Calculated properties

rock-salt AgF in Fm-3m by LDA → mean Fermi speed 2.239 10⁵ m/s